First-principles data

With r²SCAN+rVV10, we obtain for TiCl4 adsorbed on a full inhibitor layer of acetic acid (bound by AcOH → C2H3O2* + ½ H2; 7.6 per nm²) on clean Ru(0001) (1.57 nm² of surface per supercell) (remark: the adsorbed precursor is ionized, so this holds only at about one per cell) a shortest distance from the molecule's Cl to an inhibitor's H of 2.97 Å, a height of the precursor's Ti above the undisturbed layer's top heavy atom of 3.7 Å and a net Bader charge of the adsorbed molecule of -0.41 e.

Calculations on the reaction [C5H13O2Si]* + Ru(tmm)(CO)3 → [C5H13O2Si]Ru(tmm)(CO)2* + CO (Ru(tmm)(CO)3 = tricarbonyl(trimethylenemethane)ruthenium) at a full inhibitor layer of trimethoxy(propyl)silane (bound by Si(nPr)(OMe)3 + H* → SiC5H13O2* + CH4O; 2.8 per nm²) on amorphous SiO2 with 4.1 OH/nm² (lateral cell area 1.45 nm², under 10 Pa of gas) with transition-state theory on ωB97M-V//r²SCAN+rVV10 (remark: not checked against measurements; one patch of a glass that a learned potential made; the separated products may be too high; the slab has a lower form; with estimated vibrations) yield a Arrhenius activation energy of desorption of the gaseous product (250 °C) of 0.19 eV and a log10 of the rate constant of desorption of the gaseous product in s⁻¹ (250 °C) of 11.6.

Calculations on the sublimation Ga2(hmds)2(Me)2(NH2)2(s) → Ga2(hmds)2(Me)2(NH2)2(g) (molecular solid, space group: P21/c, formula units per primitive cell: 2) with rev-vdW-DF2 (remark: this method missed its lab check on differences between like compounds; this functional's sublimation energies depend on the pseudopotentials) yield a static sublimation energy (no vibrations) of 154.6 kJ/mol, a sublimation enthalpy at 298 K (estimated as the static energy minus 2RT) of 149.6 kJ/mol, an energy to separate the crystal into unrelaxed molecules of 159.7 kJ/mol and an energy change of a free molecule on relaxing from its shape in the crystal of -5.2 kJ/mol.

With hybrid DFT (HSE06), we obtain for interstitial Cl in amorphous In-Ga-Zn oxide (In:Ga:Zn = 4:1:1) (Fermi level at the conduction band minimum, against ½Cl2) (remark: a learned potential made the glass; not checked against measurements) a standard deviation over sites of the formation energy (charge -1) of 0.39 eV.